Simulation summary

Within GGA-PBEsol, ordered Hf0.5Zr0.5O2 (space group P-4m2, No. 115) (+3% [001]/[110] shear strain) is found to have a theoretical lowest direct bandgap of 4.329 eV.
ordered Sc0.25Ga0.5Al0.25N (space group P3m1, No. 156) ((0001) in-plane biaxial strain of -4.5%) was studied in HSE, where its theoretical lowest direct bandgap equals 3.877 eV.
Within rSCAN, cinnabar-type CdTe (space group P3121) is found to have a theoretical lowest direct bandgap of 0.660 eV. Experiment gives CdTe (cubic, F-43m) a band gap of 1.44 eV (direct).
Within HSE, AlVO4 (space group F-43m) (-2% biaxial strain in the (001) plane) is found to have a theoretical lowest direct bandgap of 5.301 eV, an E_strain of 4.198 meV per atom and a direction-averaged in-plane stress σ_ip (positive for tension) of -1.623 GPa.
Within HSE12s, rock-salt strontium oxide ((110) in-plane biaxial strain of -2.4%) is found to have a theoretical lowest direct bandgap of 4.993 eV. Experimentally, unstrained SrO (NaCl structure, Fm-3m) has a smallest direct gap of 5.79 eV (2 K, at X).
Within SCAN, ZnMg2As2 (space group P3m1, No. 156) is found to have a theoretical lowest direct bandgap of 1.075 eV.
ordered Sc0.25In0.5Al0.25N (space group R3m, No. 160) ((0001) in-plane biaxial strain of +2%) was studied in evGW0@r²SCAN, where its theoretical lowest direct bandgap equals 2.604 eV.
sodium tellurite (space group P321, No. 150) was studied in HSE, where its theoretical lowest direct bandgap equals 4.625 eV.